triclinic Al9CoMo2 in No. 1, neutral vacant Al site (site 1 of 5), relative to the pure elements, supercell of 36 atoms | PET-OMat-S (machine-learned potential) | formation energy E_f: 1.12 eV
tetragonal Zn3Cd3S4Se2 in No. 115, neutral vacant Zn site (next to 2 S and 2 Se), relative to the pure elements, supercell of 24 atoms | DFT-PBEsol (remark: doubtful) | formation energy E_f: 3.70 eV
trigonal AlGaPSb in No. 156, neutral Ga-on-P antisite defect (site 1 of 3), relative to the pure elements, supercell of 48 atoms | PET-OMat-S (machine-learned potential) | formation energy E_f: 1.88 eV
tetragonal GaNi6Ta in No. 123, neutral Ni-on-Ga antisite defect, relative to the pure elements, supercell of 32 atoms | PET-OMat-S (machine-learned potential) | formation energy E_f: 1.59 eV
tetragonal Pt2YGe2 in No. 129, neutral interstitial C atom, relative to the pure elements, supercell of 30 atoms | DFT-PBEsol | formation energy E_f: 2.54 eV
triclinic LiCl2 in No. 2, neutral Cl-on-Li antisite defect, 24-site supercell, μ_Li at the Li-rich limit | DFT-PBEsol | formation energy E_f: 6.09 eV
rhombohedral Ca2BaAs2O8 in No. 148, neutral vacant O site (2-fold site), relative to the pure elements, supercell of 26 atoms | hybrid DFT (HSE06) (remark: doubtful: it includes the strain energy of another functional's geometry) | formation energy E_f: 2.67 eV
Ca2NiTe4O10Cl2 in P-1, neutral O vacancy (site 5 of 5), 38-atom cell, from the pure elements | hybrid DFT (HSE06) | formation energy E_f: 3.26 eV
trigonal Ta3TiC2Sn2 in No. 156, neutral vacant C site (next to 6 Ta), relative to the pure elements, supercell of 32 atoms | DFT-PBEsol | formation energy E_f: 2.03 eV
tetragonal AuPt3Sr2Si4 in No. 115, neutral vacant Au site, relative to the pure elements, supercell of 40 atoms | OFR2 (remark: doubtful: it includes the strain energy of another functional's geometry) | formation energy E_f: 1.11 eV
Y2Nb2C3 in P-1, neutral Y-on-Nb antisite, 35-atom cell, from the pure elements | hybrid DFT (HSE06) (remark: doubtful: it includes the strain energy of another functional's geometry) | formation energy E_f: 0.94 eV
orthorhombic Pt2GeSn in No. 59, neutral vacant Pt site, relative to the pure elements, supercell of 32 atoms | optB86b-vdW (remark: doubtful: it includes the strain energy of another functional's geometry) | formation energy E_f: 1.07 eV
tetragonal NbCa6O8 in No. 139, neutral vacant O site (6-fold site), relative to the pure elements, supercell of 30 atoms | DFT (r2SCAN) | formation energy E_f: 7.48 eV
monoclinic PbCaSr2S4 in No. 10, neutral Ca-on-Sr antisite defect (site 1 of 2), relative to the pure elements, supercell of 32 atoms | PET-MAD-S 1.6 (machine-learned potential) | formation energy E_f: 0.03 eV
rhombohedral PbBa2B6O12 in No. 148, neutral vacant O site (next to 1 B), relative to the pure elements, supercell of 42 atoms | DFT (r2SCAN) | formation energy E_f: 6.16 eV
Sn3Ge3STe5 in P1, neutral S-on-Sn antisite (next to 2 S and 4 Te), 24-atom cell, from the pure elements | DFT-PBEsol | formation energy E_f: 1.33 eV
monoclinic HfGe2SiO8 in No. 12, neutral vacant Ge site, relative to the pure elements, supercell of 24 atoms | DFT (r2SCAN) | formation energy E_f: 10.99 eV
tetragonal Al4ZnNi2Hf in No. 139, neutral vacant Hf site, relative to the pure elements, supercell of 32 atoms | r²SCAN+rVV10 | formation energy E_f: 2.83 eV
monoclinic Bi4Rh in No. 12, neutral vacant Bi site, 30-site supercell, μ_Rh at the Rh-rich limit | hybrid DFT (HSE06) (remark: doubtful: it includes the strain energy of another functional's geometry) | formation energy E_f: 0.44 eV
tetragonal AlLa2SrO in No. 123, neutral vacant O site, relative to the pure elements, supercell of 30 atoms | DFT-PBEsol | formation energy E_f: 7.07 eV
tetragonal BiSn3Pd12 in No. 123, neutral Sn-on-Pd antisite defect (site 4 of 5), relative to the pure elements, supercell of 32 atoms | r²SCAN+D3(BJ)-ATM | formation energy E_f: 1.23 eV
tetragonal AlPt9Nb2 in No. 123, neutral vacant Pt site (site 3 of 4), relative to the pure elements, supercell of 24 atoms | r²SCAN+SOC (remark: doubtful: it includes the strain energy of another functional's geometry) | formation energy E_f: 1.89 eV
CsNa2H2F in Immm, neutral Na vacancy, 30-atom cell, from the pure elements | SevenNet-0 (machine-learned potential) (remark: doubtful: it relaxed to a cell whose proportions differ from the given one's by over 8%) | formation energy E_f: 1.63 eV
cubic Y4Sb3Bi in No. 221, neutral Sb-on-Bi antisite defect, relative to the pure elements, supercell of 32 atoms | SevenNet-l3i5+D3(BJ) (machine-learned potential) | formation energy E_f: -0.62 eV